Simulation summary

HSE06-D3(BJ)//r2SCAN+rVV10 with a ωB97M-V cluster correction gives the etch step (*Si)SiCl3 + Cl(g) → *Si• + SiCl4(g) (Cl• breaking the last Si-Si back bond; once the site has reacted with 2 Cl2) on Si$_{0.5}$Ge$_{0.5}$(100)-(2×1) with one Cl per dimer atom (at a site where one Si atom starts bonded to Cl at 2.05, Cl at 2.06, Cl at 2.06, Si at 2.46 Å, 1.22 nm² cell) (remark: not checked against measurements; includes the strain of a crowded layer; one random arrangement of the alloy; without the halogen atom's spin-orbit coupling) an adsorption energy E$_{ads}$ prior to reaction, with negative values for exothermic adsorption of -0.28 eV. HSE06-D3(BJ)//r2SCAN+rVV10 gives the reaction NH2N(CH3)2(g) → NH2* + N(CH3)2* (dissociative adsorption; NH2 goes to the N atom and N(CH3)2 to the Ga atom) at two bonded surface atoms (bare Ga and bare N) on clean GaN(10$\bar{1}$0) surface (1.32 nm² cell) (remark: not checked against measurements) an E$_{ads}$ of the unreacted molecule (negative = bound) of -2.29 eV and an E(product) − E(separated reactants) of -2.21 eV. ωB97M-V//r2SCAN+rVV10 with a CCSD(T) cluster correction predicts that the reaction Ge-H* + AlMe3 → Ge-AlMe2* + CH4 (ligand exchange on a hydrogen-ended surface) on Ge(111) with each top-layer Ge atom bearing one H (1.25 nm² cell) (remark: not checked against measurements) has an E$_{ads}$ of the unreacted molecule (negative = bound) of -0.46 eV, a net reaction energy including product desorption, from separated reactants to separated products of -0.95 eV, a reaction energy to the adsorbed product state, referenced to the separated reactants, before desorption of -1.14 eV and an energy needed to release the adsorbed product into the gas phase of 0.18 eV. ωB97M-V//r2SCAN+rVV10 gives the etch step CH3Cl(g) → CH3 (on 1 P) + Cl (on 1 In) (CH3Cl breaking its C-Cl bond) on (110)-oriented InP with a clean surface (1.47 nm² cell) (remark: not checked against measurements) an adsorption energy E$_{ads}$ prior to reaction, with negative values for exothermic adsorption of -0.61 eV and an energy of the product relative to the separated reactants of -1.81 eV. rev-vdW-DF2//r2SCAN+rVV10 predicts that the etch step (*Si)2SiBr2 + H2O(g) → (*Si)SiBr2(OH) + *SiH (H2O breaking the Si-Si back bond; once the site has reacted with 1 Br2) on (2×1)-reconstructed Si(100) surface with each dimer atom capped by a single Br (1.18 nm² cell) (remark: not checked against measurements; includes the strain of a crowded layer; one ligand starts as a bridge to another atom) has an adsorption energy ΔE$_{ads}$ of the unreacted species (more negative = more strongly bound) of -0.20 eV and a reaction energy from separated reactants to product at the most favorable site found of -1.34 eV. rev-vdW-DF2//r2SCAN+rVV10 predicts that the reaction O-H* + ZrCl4 → O-ZrCl3* + HCl (first ligand exchange) on hydroxylated wurtzite ZnO(0001), with 5.6 bridging OH per nm² (1.08 nm² cell) (remark: not checked against measurements; a more strongly bound state lies off this path; the polar slab has an unscreened field) has an E$_{ads}$ of the unreacted molecule (negative = bound) of -3.15 eV. ωB97M-V//r2SCAN+rVV10 with a CCSD(T) cluster correction predicts that the reaction H(g) + CH3* → CH4(g) (abstraction by a radical) at a surface C atom at a step's edge on bilayer-stepped 4H-SiC(0001), otherwise H-saturated (a neighbouring C bears H, 2.62 nm² cell) (remark: not checked against measurements) has an E$_{ads}$ of the unreacted molecule (negative = bound) of 0.08 eV, a net reaction energy including product desorption, from separated reactants to separated products of -1.26 eV, a reaction energy to the adsorbed product state, referenced to the separated reactants, before desorption of -1.42 eV and an energy needed to release the adsorbed product into the gas phase of 0.17 eV. rev-vdW-DF2//r2SCAN+rVV10 predicts that the reaction O-AlMe(OiPr)* + O3 → O-Al(OiPr)(CH2-OOOH)* (oxidant's insertion; following O-H* + AlMe2(OiPr) → O-AlMe(OiPr)* + CH4; the grafted Al is bonded to one O and one OH of the surface) on hydroxylated α-Al$_{2}$O$_{3}$(0001) with 15.3 bridging OH/nm² (1.37 nm² cell) (remark: not checked against measurements; an electron probably moves on adsorption; its electronic state is in doubt; the surface has already gained unpaired spins) has an E$_{ads}$ of the unreacted molecule (negative = bound) of -0.72 eV. HSE06-D3(BJ)//r2SCAN+rVV10 predicts that the reaction Ga-O-H* + ZnEt2 → Ga-O-ZnEt* + C2H6 (next cycle's ligand exchange; following O-H* + GaMe3 → O-GaMe2* + CH4 and then O-GaMe2* + H2O → O-GaMe(OH)* + CH4 and then O-GaMe(OH)* + H2O → O-Ga(OH)2* + CH4; the grafted Ga is bonded to one O and one OH of the surface) on OH-terminated α-cristobalite SiO$_{2}$(101) with 4.9 OH nm⁻² as single silanols (1.63 nm² cell) (remark: not checked against measurements; the starting surface has a lower form) has a binding energy of the reactant to the surface (negative if bound) of -0.79 eV, a reaction energy after byproduct desorption, relative to the separated reactants of -1.29 eV, a ΔE$_{rxn}$ from separated reactants to products still adsorbed on the surface of -1.60 eV and an energy change on desorption of the product molecule (adsorbed → gas) of 0.31 eV. r2SCAN+rVV10 gives the etch step *PH + HF(g) → F (on 1 Ga) + *PH-H (HF splitting its H-F bond; once the site has reacted with 1 HF) on bare GaP(110) (1.25 nm² cell) (remark: not checked against measurements) an adsorption energy E$_{ads}$ prior to reaction, with negative values for exothermic adsorption of -1.07 eV and an energy of the product relative to the separated reactants of -0.04 eV. r2SCAN+rVV10 gives the etch step *GeCl2 + HCl(g) → *GeCl2-Cl + H (on 1 O) (HCl splitting its H-Cl bond; once the site has reacted with 2 HCl) on clean rutile GeO$_{2}$(110) surface (1.07 nm² cell) (remark: not checked against measurements; sensitive to the slab's thickness) an adsorption energy ΔE$_{ads}$ of the unreacted species (more negative = more strongly bound) of -0.55 eV. r2SCAN+rVV10 gives the ligand transfer F* + Zn(C2H5)2 → C2H5* + ZnF(C2H5), which hands C2H5 to the added Zr atom (originally bonded to 6 F) on β-ZrF$_{4}$(100) with one added ZrF$_{4}$ unit (1.54 nm² cell) (remark: not checked against measurements) an adsorption energy E$_{ads}$ prior to reaction, with negative values for exothermic adsorption of -0.82 eV, a reaction energy to the adsorbed products, referenced to the separated reactants, excluding desorption of -0.80 eV and a reaction energy from the separated reactants to the separated products, in the surface's lowest form found of 0.76 eV. r2SCAN+rVV10 gives the reaction PH3(g) → PH2* + H* (dissociative adsorption; PH2 goes to the Al rest atom and H to the Al adatom) at an adatom and the nearest rest atom (bare Al and bare Al) on clean AlN(0001) slab with Al adatoms in 2×2 periodicity (1.00 nm² cell) (remark: not checked against measurements) a binding energy of the reactant to the surface (negative if bound) of -1.40 eV. r2SCAN+rVV10 gives the etch step (*NH)2(*O)Si(OH) + H2O(g) → (*NH)2Si(OH)2 + *OH (H2O breaking the Si-O back bond) on amorphous Si2N2O with 1.7 NH2, 3.4 OH and 3.4 NH per nm² (at the Si that starts bonded to O at 1.62, O at 1.66, N at 1.70 and N at 1.73 Å, whose 1.66 Å bond breaks, 1.18 nm² cell) (remark: not checked against measurements; one patch of a glass that a learned potential made; one site of one small amorphous model; the surface is metastable, as it has a lower form) an adsorption energy ΔE$_{ads}$ of the unreacted species (more negative = more strongly bound) of -0.74 eV. rev-vdW-DF2//r2SCAN+rVV10 predicts that the etch step *AsH + HF(g) → F (on 1 Ga) + *AsH-H (HF splitting its H-F bond; once the site has reacted with 1 HF) on (110) face of In$_{0.5}$Ga$_{0.5}$As with no preadsorbed species (1.46 nm² cell) (remark: not checked against measurements; the alloy is an ordered stand-in) has an adsorption energy ΔE$_{ads}$ of the unreacted species (more negative = more strongly bound) of -0.96 eV and an energy change on forming the product from the separated reactants of 0.05 eV. rev-vdW-DF2//r2SCAN+rVV10 predicts that the ligand transfer F* + BBr3 → Br* + BFBr2, which hands Br to a top Ga atom (originally bonded to 5 F) on GaF3(01-12) at its fivefold site (2.01 nm² cell) (remark: not checked against measurements) has an adsorption energy E$_{ads}$ prior to reaction, with negative values for exothermic adsorption of -1.00 eV, a reaction energy ΔE = E(separated products) − E(separated reactants) of -0.86 eV, a reaction energy to the adsorbed products, referenced to the separated reactants, excluding desorption of -0.99 eV and an energy of the desorbed gaseous product relative to its adsorbed state of 0.14 eV. HSE06-D3(BJ)//r2SCAN+rVV10 gives the reaction N-Zr(NEtMe)3* + NH3 → N-Zr(NH2)(NEtMe)2* + HNEtMe (co-reactant's ligand exchange; following N-H* + Zr(NEtMe)4 → N-Zr(NEtMe)3* + HNEtMe; the grafted Zr is bonded to one NH and one NH2 of the surface) on β-Si$_{3}$N$_{4}$(0001) terminated with 6.0 NH$_{2}$ and 6.0 NH groups per nm² (1.50 nm² cell) (remark: not checked against measurements) an E$_{ads}$ of the unreacted molecule (negative = bound) of -0.69 eV, a net reaction energy including product desorption, from separated reactants to separated products of 0.11 eV, an energy of reaction from isolated reactants to isolated products, at the best site identified of -0.10 eV, a reaction energy to the adsorbed product state, referenced to the separated reactants, before desorption of -0.01 eV and an energy needed to release the adsorbed product into the gas phase of 0.12 eV. rev-vdW-DF2//r2SCAN+rVV10 predicts that the reaction N2H4 → NHNH2* + H* (dissociative adsorption) on RuO$_{2}$(110) surface without adsorbates (1.18 nm² cell) (remark: not checked against measurements; its electronic state is in doubt; r2SCAN+rVV10's magnetism here may be an artefact) has an E$_{ads}$ of the unreacted molecule (negative = bound) of -2.45 eV and an E(product) − E(separated reactants) of -2.29 eV. RPBE//r2SCAN+rVV10 predicts that the etch step *YF2 + HF(g) → *YF2-F + H (on 1 O) (HF splitting its H-F bond) on fluorinated bixbyite Y$_{2}$O$_{3}$(111) at 9.3 F/nm² (at a site with one Y that starts bonded to O at 2.20, O at 2.22, O at 2.28, O at 2.33, F at 2.29 and F at 2.38 Å, 1.94 nm² cell) (remark: not checked against measurements; the surface has many forms, and lower ones may exist) has an adsorption energy ΔE$_{ads}$ of the unreacted species (more negative = more strongly bound) of -0.46 eV and an energy change on forming the product from the separated reactants of -1.01 eV. HSE06-D3(BJ)//r2SCAN+rVV10 predicts that the reaction H2(g) + C2H5* → H* + C2H6(g) (exchange with a surface group; the molecule's H atom bonds to the surface group's C atom, and the rest of the molecule stays on the surface) at a surface In atom on InN (10$\bar{1}$0) surface, otherwise clean (a neighbouring N bears H, 1.61 nm² cell) (remark: not checked against measurements) has an E$_{ads}$ of the unreacted molecule (negative = bound) of -0.18 eV, a net reaction energy including product desorption, from separated reactants to separated products of 0.21 eV, a reaction energy to the adsorbed product state, referenced to the separated reactants, before desorption of -0.23 eV and an energy needed to release the adsorbed product into the gas phase of 0.43 eV. RPBE//r2SCAN+rVV10 gives the reaction O-H* + Si2Cl6 → O-Si(SiCl3)Cl2* + HCl (first ligand exchange; SiCl3 = trichlorosilyl) on hydroxylated monoclinic HfO$_{2}$($\bar{1}$11), with 2.3 terminal OH, 2.3 bridging OH and 2.3 H$_{2}$O per nm² (1.31 nm² cell) (remark: not checked against measurements; includes a rearrangement of the surface; other bonds change too) a binding energy of the reactant to the surface (negative if bound) of 0.76 eV. RPBE//r2SCAN+rVV10 gives the etch step CH3Cl(g) → CH3 (on 3 Ta) + Cl (on 3 Ta) (CH3Cl breaking its C-Cl bond) on bare θ-TaN(0001), Ta-terminated (0.89 nm² cell) (remark: not checked against measurements; its electronic state is in doubt; the surface is metastable, as it has a lower form) an adsorption energy E$_{ads}$ prior to reaction, with negative values for exothermic adsorption of -0.23 eV and an energy of the product relative to the separated reactants of -3.14 eV. RPBE//r2SCAN+rVV10 predicts that the ligand transfer F* + TiCl4 → Cl* + TiFCl3, which hands Cl to a top Al atom (originally bonded to 6 F; already with 2 Cl in place of as many F) on six-coordinate site of α-AlF$_{3}$(01$\bar{1}$2) (1.92 nm² cell) (remark: not checked against measurements) has an adsorption energy E$_{ads}$ prior to reaction, with negative values for exothermic adsorption of 0.12 eV. rev-vdW-DF2//r2SCAN+rVV10 predicts that the ligand transfer F* + GeCl4 → Cl* + GeFCl3, which hands Cl to a top Sn atom (originally bonded to 6 F) on SnF$_{4}$(001) slab (1.65 nm² cell) (remark: not checked against measurements) has an adsorption energy E$_{ads}$ prior to reaction, with negative values for exothermic adsorption of -0.26 eV, a reaction energy ΔE = E(separated products) − E(separated reactants) of -0.21 eV, a reaction energy to the adsorbed products, referenced to the separated reactants, excluding desorption of -0.58 eV and an energy of the desorbed gaseous product relative to its adsorbed state of 0.36 eV. ωB97M-V//r2SCAN+rVV10 predicts that the reaction AsH3(g) + H* → AsH2* + H2(g) (exchange with a surface group; the two bonds swap partners) at a surface Sn atom next to Ge on H-passivated Ge(001)-(2×1) (2.56 nm² cell) (remark: not checked against measurements) has an E$_{ads}$ of the unreacted molecule (negative = bound) of -0.25 eV, a net reaction energy including product desorption, from separated reactants to separated products of -0.59 eV, a reaction energy to the adsorbed product state, referenced to the separated reactants, before desorption of -0.67 eV and an energy needed to release the adsorbed product into the gas phase of 0.09 eV. r2SCAN+rVV10 gives the reaction O-HfCl3* + H2O → O-HfCl2(OH)* + HCl (co-reactant's ligand exchange; following O-H* + HfCl4 → O-HfCl3* + HCl; the grafted Hf is bonded to one O and one OH of the surface) on non-crystalline InGaZnO$_{4}$ with 6.9 surface OH per nm² (1.16 nm² cell) (remark: not checked against measurements; one patch of a glass that a learned potential made; other bonds change too; the reference surface relaxed to a lower form) an E$_{ads}$ of the unreacted molecule (negative = bound) of -1.24 eV, a net reaction energy including product desorption, from separated reactants to separated products of 0.34 eV, a reaction energy to the adsorbed product state, referenced to the separated reactants, before desorption of -0.27 eV and an energy needed to release the adsorbed product into the gas phase of 0.61 eV. r2SCAN+rVV10 predicts that the reaction Sb(CH3)3(g) → Sb(CH3)2* + CH3* (dissociative adsorption) at two atoms of one trimer (bare As and bare As) on (111)B-oriented InAs with a clean 2×2 surface (1.92 nm² cell) (remark: not checked against measurements) has an E$_{ads}$ of the unreacted molecule (negative = bound) of -0.58 eV and a reaction energy at the most stable site found, from separated reactants to product of -0.73 eV. r2SCAN+rVV10 gives the reaction SbH3(g) → SbH2* + H* (dissociative adsorption; SbH2 goes to the Al atom and H to the As atom) at two bonded surface atoms (bare Al and bare As) on clean AlAs(110) (1.36 nm² cell) (remark: not checked against measurements) a binding energy of the reactant to the surface (negative if bound) of -0.78 eV, an E(product) − E(separated reactants) of -0.37 eV and a reaction energy from the separated reactants to the product, at the best site found of -1.14 eV. ωB97M-V//r2SCAN+rVV10 predicts that the reaction H(g) + H* → H2(g) (abstraction by a radical) at a surface C atom on H-covered diamond(110) (1.07 nm² cell) (remark: not checked against measurements) has an E$_{ads}$ of the unreacted molecule (negative = bound) of 0.10 eV, a net reaction energy including product desorption, from separated reactants to separated products of -0.22 eV, a reaction energy to the adsorbed product state, referenced to the separated reactants, before desorption of -0.32 eV and an energy needed to release the adsorbed product into the gas phase of 0.10 eV. rev-vdW-DF2//r2SCAN+rVV10 gives the ligand transfer F* + SiHCl(CH3)2 → Cl* + SiHF(CH3)2, which hands Cl to a top Sc atom (originally bonded to 5 F) on fivefold site of ScF$_{3}$(100) (1.62 nm² cell) (remark: not checked against measurements) an adsorption energy E$_{ads}$ prior to reaction, with negative values for exothermic adsorption of -0.84 eV, a reaction energy ΔE = E(separated products) − E(separated reactants) of -0.23 eV, a reaction energy to the adsorbed products, referenced to the separated reactants, excluding desorption of -0.81 eV and an energy of the desorbed gaseous product relative to its adsorbed state of 0.58 eV. rev-vdW-DF2//r2SCAN+rVV10 predicts that the reaction Cl(g) + H* → HCl(g) (abstraction by a radical) at a surface C atom on H-covered diamond (111) surface (0.88 nm² cell) (remark: not checked against measurements) has an E$_{ads}$ of the unreacted molecule (negative = bound) of -1.31 eV and a net reaction energy including product desorption, from separated reactants to separated products of -0.15 eV. r2SCAN+rVV10 predicts that the ligand transfer F* + TiCl4 → Cl* + TiFCl3, which hands Cl to a top Ga atom (originally bonded to 3 F and 2 O; already with 2 Cl in place of as many F) on fluorinated β-Ga2O3(010), with 11.6 F per nm² (1.37 nm² cell) (remark: not checked against measurements; the surface is metastable, as it has a lower form) has an adsorption energy E$_{ads}$ prior to reaction, with negative values for exothermic adsorption of -1.40 eV.